Simulation summary

compound  system  functional  remark  energy relative to AbA BccB stacking [meV per unit cell]  van der Waals gap (distance between facing atomic planes) [Å]  electrostatic potential difference (vacuum above minus vacuum below) [mV]  interlayer C-mode frequency (rigid-layer approximation) [cm^-1]  layer-breathing mode (LBM) frequency for rigid layers [cm^-1]
bilayer of GaSe-type Ga2SSe (S-Ga-Ga-Se from the bottom) on H-MoTe2 in AbA CaaC stacking  stacking order: bottom → top, anions: uppercase, in-plane lattices: strained to match  LDA  not checked against measurements  17.01  3.236  259.8  13.8  24.7